formula & space group & case & functional & theoretical largest eigenvalue gap in the neighborhood of the Fermi level [eV] & theoretical gap between the highest occupied and lowest unoccupied levels [eV] \\
\hline
Cd$_3$HgS$_6$Zn$_2$ & #156 & P at the S position (site 5 of 6), 1/18 substitution & r2SCAN+rVV10 & 1.177 & 0.000 \\
HfSSe$_3$Sn & #156 & - & B1WC & 1.099 & 1.099 \\
Cd$_2$MgSe$_2$Te & #156 & - & hybrid DFT (HSE06) & 1.305 & 1.305 \\
ordered Sn$_{0.25}$Ge$_{0.75}$S$_{0.5}$Se$_{0.5}$ & #8 & neutral Ge antisite on the Sn site (3-fold site), supercell size: 32 atoms & rVV10 & 0.971 & 0.971 \\